Compound & Space group & System & Functional & Remark & Result \\
\hline
Mn3FeGe2F12 & C2 & - & GGA-PBEsol & - & energy of formation -2.05 eV/atom \\
matlockite-type GdOCl & - & +3% uniaxial deformation along [001] & r²SCAN & - & calculated band gap 4.22 eV \\
LaPdAuSn2 & P4/nmm & +1.5% uniaxial deformation along [110] & TPSS & - & density of states within about 0.2 eV of the Fermi level 0.416 states/eV per atom \\
IF5 & Cmc2_1 & external pressure of 1 GPa & MS1 & - & calculated smallest direct gap 5.186 eV \\
Mn2SSe2 & R-3m & - & PBEsol+DMFT & - & largest lasting moment of a d shell in the paramagnet 4.075 μB; largest instantaneous moment of a d shell 4.200 μB \\
LiFeI4 & P2/m & - & LDA & - & calculated band gap 0.00 eV \\
Ca2PbCl6 & P-31m & - & PBEsol+D3(BJ) & - & bulk modulus 24 GPa \\
Mg2HgZnSeTe3 & Pmm2 & - & GGA-PBEsol & - & lowest optical phonon at the zone centre (negative if imaginary) 26.24 cm⁻¹ \\
RhCo3 & P-6m2 & - & LDA & - & net moment 1.29 μB/atom \\
LaY4AlO9 & Cm & - & r²SCAN & doubtful & hole mass (harmonic mean over directions) 1.951 m_e \\
Sr2Pd2Al & Fdd2 & - & rev-vdW-DF2 & - & density of states within about 0.2 eV of the Fermi level 0.545 states/eV per atom \\
Ga5Al2As4P3 & R3m & - & OFR2 & doubtful: it includes the strain energy of another functional's geometry & energy of formation -0.47 eV/atom \\
Sc4ZrS & C2/c & external pressure of 2 GPa & BEEF-vdW & - & volume 22.2 Å³/atom \\
GdIn4 & P2_1/m & - & MACE-MPA-0 (machine-learned potential) & - & energy of formation -0.29 eV/atom \\
chalcopyrite CdSiAs2 & I-42d & - & r²SCAN & - & shear modulus (Hill average) 34.71 GPa; Young's modulus (Hill average) 89.05 GPa; elastic constant C11 104.9 GPa; elastic constant C12 49.35 GPa; elastic constant C13 54.67 GPa \\
L10 NiFe & - & +0.75% uniaxial deformation along [110] & GGA-PBEsol & - & mean transverse strain -0.277 % \\
Fe2P2O7 & P2_1/c & - & LDA & - & largest spin moment on one atom 3.501 μB \\
AgAu2InBi2 & P-4m2 & - & LDA & - & calculated band gap 0.00 eV \\
Au2HgSiS2Se2 & Fmm2 & - & HSE & - & calculated smallest direct gap 0.476 eV; hole mass (harmonic mean over directions) 0.180 m_e \\
In2Al5As4P3 & R3m & external pressure of 0.5 GPa & HSE & - & calculated smallest direct gap 1.906 eV \\
Pt4In & Imma & - & HSE & - & calculated band gap 0.00 eV \\
CaTiF6 & Fm-3m & - & DD-r2SCANH & - & calculated band gap 10.78 eV \\
CaAu5Si2 & Immm & +1% uniaxial deformation along [010] & GGA-PBEsol & - & density of states within about 0.2 eV of the Fermi level 0.323 states/eV per atom; energy relative to the unstrained cell 0.883 meV/atom; uniaxial stress, positive in tension 1.508 GPa \\
MoFe3B4 & Pm & - & GGA-PBEsol & - & volume 8.5 Å³/atom \\
Mg3TeSe2 & Immm & - & HSE & - & volume 22.2 Å³/atom \\
La4AgAuPb4 & Cm & - & PET-OMAD-S (machine-learned potential) & - & volume 28.7 Å³/atom \\
C2H6Hg & P2_1/c & external pressure of 1 GPa & r2SCAN+D3(BJ) & doubtful & hole mass (harmonic mean over directions) 2.050 m_e \\
B2 MnPd & Pm-3m & -3% equibiaxial strain in (111), other strain components zero & WC & not the ground state & net moment 2.15 μB/atom \\
La4SnPTe2 & P2/m & - & r2SCAN+SOC & - & density of states within about 0.2 eV of the Fermi level 0.349 states/eV per atom \\
Hf2S2SeTe & Cm & - & r2SCAN+D3(BJ) & - & lattice constant a 14.00 Å; lattice constant b 3.740 Å; lattice constant c 6.449 Å; density 6.824 g/cm³; mean distance to the nearest neighbour 2.606 Å; β of the conventional cell 115.2 ° \\
Sn2S2SeTe & P2_1/m & - & GGA-PBEsol & - & volume 25.9 Å³/atom \\
Mn2SeTe & P3m1 & - & LDA & not the ground state & lowest optical phonon at the zone centre (negative if imaginary) 40.40 cm⁻¹ \\